At the r2SCAN ΔSCF on r2SCAN+rVV10 geometries level, a surface Zn atom (bonded to 4 O, and to O of the adsorbate; 1.1 Å below the adsorbate-free surface's top heavy atom; one of 4 alike) beside reacted HCOOH (split into OH (on Zn) and CHO (on O and Zn)) on ZnO(0001) (wurtzite, hydroxylated, 5.6 bridging OH/nm²) (coverage 0.92 per nm²) (remark: the slab has an unscreened polarization field; other products may be lower) shows a relaxation contribution to the Zn 2p3/2 chemical shift with respect to the substrate peak of 0.37 eV.